- Bi4NO4Cl in C2/m: GGA-PBEsol average nearest-neighbor distance at the 8-coordinate Cl site 3.137 Å